First-principles data

Calculations on intermetallic HfAu5 in C2/m with r2SCAN meta-GGA yield a reflectance at 450 nm of 45 %, a reflectance at 550 nm of 47 %, a reflectance at 633 nm of 51 % and a reflectance at 650 nm of 52 %.